Relaxed structures from a DFT study of C on Al's site next to Ca on Al's site in Al2O3 (R-3c)

They can include metastable forms and reference structures, such as a clean host or a free molecule. Learned potentials proposed many of the starting structures, and made any amorphous part.

A periodic cell (Al74CCaO114, charge -2), relaxed in r2SCAN:
190
Lattice="4.7594 10.9914 -4.332 7.1392 -9.6175 -4.332 -11.8986 -1.3739 -4.332" pbc="T T T"
O -0.754 -1.477 -11.909
O 1.643 0.106 -11.915
O -0.919 1.369 -11.898
Al -0.006 -0.001 -11.072
Al -0.029 -2.747 -10.585
Al -2.387 1.384 -10.585
Al 2.395 1.364 -10.594
O 0.771 -4.159 -9.792
O -3.862 -4.13 -9.771
O -1.686 -2.856 -9.755
O -4.046 1.247 -9.753
O 0.734 1.261 -9.756
O 5.482 1.348 -9.76
O 3.124 2.861 -9.758
O -3.862 4.098 -9.768
O 0.954 4.121 -9.775
O -1.68 -5.393 -9.746
O 2.775 -2.866 -9.704
O -4.029 -1.269 -9.738
O 0.668 -1.238 -9.736
O 5.617 -1.014 -9.712
O -1.48 0.013 -9.73
O 3.295 -0.008 -9.744
O -1.652 2.844 -9.726
O -1.648 5.38 -9.725
Al 0.008 2.75 -8.972
Al -4.783 -5.513 -8.914
Al -0.016 -5.502 -8.914
Al -2.391 -1.378 -8.903
Al 2.317 -1.37 -8.878
Al 7.171 -1.372 -8.9
Al -4.768 2.75 -8.918
Al 4.779 2.777 -8.912
Al -2.397 6.859 -8.832
Al 2.42 4.103 -8.461
Al -4.778 -8.236 -8.409
Al 2.441 -4.179 -8.42
Al -2.394 -4.126 -8.427
Al -4.775 0 -8.423
Al -0.018 0.006 -8.427
Al 4.791 0.026 -8.431
Al 9.517 0.016 -8.425
Al -4.752 8.239 -8.423
Al -2.39 4.128 -8.19
O 6.373 -2.679 -7.68
O -0.542 4.009 -7.674
O -3.261 5.624 -7.701
O -3.11 8.208 -7.654
O -0.923 -9.613 -7.584
O -3.111 -8.368 -7.575
O -5.494 -6.758 -7.553
O -0.739 -6.761 -7.593
O -3.308 -5.489 -7.585
O 1.431 -5.497 -7.576
O -5.488 -4.231 -7.581
O -0.757 -4.228 -7.57
O -3.114 -2.638 -7.586
O -5.677 -1.382 -7.582
O -0.937 -1.363 -7.57
O 3.843 -1.367 -7.603
O 8.589 -1.389 -7.598
O -3.122 -0.126 -7.579
O 1.638 -0.11 -7.578
O -5.51 1.464 -7.578
O -0.715 1.497 -7.579
O 4.059 1.486 -7.58
O 8.796 1.483 -7.571
O -3.352 2.651 -7.632
O 1.538 2.7 -7.614
O 6.226 2.761 -7.568
O -5.526 3.986 -7.617
O 4.044 4.012 -7.59
O 8.798 4.01 -7.56
O -7.907 5.609 -7.612
O 1.736 5.603 -7.615
O -0.835 6.805 -7.649
O -5.735 6.882 -7.6
O 3.997 -4.142 -7.526
O 1.619 -2.632 -7.527
O 6.431 -0.102 -7.537
Al -2.383 -6.866 -6.764
Al -2.397 1.341 -6.766
Al 0.132 5.499 -6.831
Al -2.368 9.609 -6.755
Al -7.147 -6.865 -6.658
Al 2.381 -6.859 -6.722
Al -4.76 -2.755 -6.737
Al -0.01 -2.75 -6.736
Al 4.748 -2.751 -6.725
Al 9.507 -2.764 -6.745
Al 2.437 1.334 -6.743
Al -7.14 1.362 -6.735
Al 7.15 1.383 -6.732
Al -4.837 5.488 -6.732
Al 4.774 5.5 -6.746
Al 4.764 -5.488 -6.463
Al -4.775 -5.491 -6.253
Al 0.011 -5.485 -6.269
Al -2.381 -1.363 -6.253
Al 7.134 -1.364 -6.259
Al 0.163 2.722 -6.336
Al 4.779 2.744 -6.262
Al 2.401 6.876 -6.261
Al 2.371 -9.609 -6.244
Al -7.137 -1.391 -6.245
Al 2.363 -1.403 -6.249
Al -9.523 2.733 -6.245
Al -4.777 2.768 -6.244
Al 7.152 6.871 -6.245
C -2.006 4.016 -5.985
Ca -2.378 6.784 -5.92
O -1.599 2.767 -5.521
O 0.848 4.188 -5.462
O -4.178 4.261 -5.459
O 3.09 -8.152 -5.368
O 5.695 -6.878 -5.389
O 0.921 -6.849 -5.414
O -1.632 -5.605 -5.429
O 3.108 -5.603 -5.411
O 7.911 -5.626 -5.351
O -8.801 -3.985 -5.437
O -3.997 -4.008 -5.439
O 0.721 -4.001 -5.405
O 5.481 -4.001 -5.409
O -6.202 -2.757 -5.416
O -1.46 -2.728 -5.411
O 3.292 -2.719 -5.369
O -8.805 -1.468 -5.444
O -4.018 -1.477 -5.414
O 0.71 -1.464 -5.399
O 5.494 -1.485 -5.428
O -6.403 0.098 -5.413
O 3.115 0.095 -5.422
O -1.653 0.176 -5.427
O -8.597 1.36 -5.416
O -3.813 1.4 -5.408
O 0.944 1.364 -5.419
O 5.679 1.366 -5.408
O -6.434 2.613 -5.416
O 3.139 2.613 -5.412
O 5.478 4.228 -5.428
O -1.348 4.99 -5.401
O 3.31 5.497 -5.424
O 0.678 6.701 -5.448
O 5.484 6.762 -5.424
O 3.105 8.356 -5.419
O 0.951 9.627 -5.41
Al 4.76 -8.218 -4.577
Al -2.357 -4.119 -4.591
Al 2.393 -4.132 -4.577
Al -9.522 -0.006 -4.573
Al -4.75 0.005 -4.563
Al -0.018 0.021 -4.566
Al 4.763 -0.015 -4.569
Al 2.427 4.101 -4.566
Al 4.758 8.246 -4.572
Al 2.405 -6.854 -4.09
Al -4.76 -2.763 -4.097
Al 4.757 -2.772 -4.086
Al 0.016 -2.734 -4.089
Al -7.136 1.37 -4.09
Al 2.389 1.363 -4.082
Al 4.752 5.501 -4.099
Al -2.433 1.456 -4.025
Al -0.002 5.345 -4.036
O 1.648 -5.38 -3.254
O -0.905 -4.107 -3.25
O -5.469 -1.255 -3.26
O -0.741 -1.252 -3.253
O 4.04 -1.263 -3.251
O 1.451 -0.001 -3.254
O -5.49 1.265 -3.252
O -0.735 1.279 -3.274
O 4.035 1.251 -3.251
O 3.842 4.115 -3.252
O 1.667 5.364 -3.255
O 3.836 -4.124 -3.229
O -3.102 -2.865 -3.245
O 1.647 -2.853 -3.247
O -3.3 0.003 -3.248
O 1.673 2.838 -3.234
O -3.148 2.793 -3.144
O -0.801 4.101 -3.094
Al -2.386 -1.363 -2.408
Al 2.384 -1.377 -2.406
Al 0.01 2.729 -2.36
Al -0.003 -0.003 -1.925
O 0.906 -1.369 -1.089
O -1.647 -0.101 -1.084
O 0.732 1.468 -1.082
